Computed values

- monoclinic ScSbO4 (P2_1/c, no. 14): DFT-r2SCAN mean atomic volume 11.8 Å³/atom
- rhombohedral Ga4PdRh2La (R-3m, no. 166): DFT-r2SCAN mean atomic volume 17.6 Å³/atom
- monoclinic UPb2O5 (C2/c, no. 15): DFT-r2SCAN mean atomic volume 16.7 Å³/atom
- Ca2AuSb (P4/mmm): r2SCAN+rVV10 mean atomic volume 25.7 Å³/atom
- KTl2NdBr6 (R3): r2SCAN+rVV10 mean atomic volume 37.7 Å³/atom
- tetragonal CaNa2SbH (P4/mmm, no. 123): DFT-r2SCAN mean atomic volume 21.6 Å³/atom
- tetragonal YBa2O3Br (P4/nmm, no. 129): DFT-r2SCAN mean atomic volume 21.3 Å³/atom
- cubic TiBaF6 (Fm-3m, no. 225): DFT-r2SCAN mean atomic volume 22.3 Å³/atom